HSE gives K2PdF5 (P4/mmm) a maximum magnitude of the atomic-sphere moment μ(Pd) of 0.56 Bohr magnetons.